Computed values

According to rVV10, Cl2NbS2 (space group C2/m) (fixed NbSe2Cl2 cell) has a calculated minimum direct band gap of 1.288 eV.